Formula  Space group  Functional  Heat of formation [eV/atom]
In₂(CN₂)₃  R3̄c  r2SCAN  0.0
Zr₄PdCd  P4/mmm  r2SCAN  -0.3
Hf₃IrN  Cmcm  r2SCAN  -1.3
V₁₅FeC₈  Cm  r2SCAN  -0.5